Simulation summary

According to DFT-HSE06, Ga-site Li in ordered Ga$_{0.125}$Al$_{0.875}$N (Cm) (an ordered alloy) has a distance between Li and its nearest neighbor N in the -1 charge state of 1.94 Å, a Li off-site displacement, q = -1 of 0.21 Å, a distance between Li and its nearest neighbor N in the -2 charge state of 2.01 Å and a Li off-site displacement, q = -2 of 0.01 Å.
At the DFT-HSE06 level, Li on B's site in Al7BN8 (Cm) (an ordered alloy) shows a distance between Li and its nearest neighbor N in the +4 charge state of 1.93 Å, a Li off-site displacement, q = +4 of 1.16 Å, a distance between Li and its nearest neighbor N in the 0 charge state of 1.95 Å, a Li off-site displacement, q = 0 of 0.32 Å, a distance between Li and its nearest neighbor N in the -1 charge state of 2.01 Å and a Li off-site displacement, q = -1 of 0.26 Å.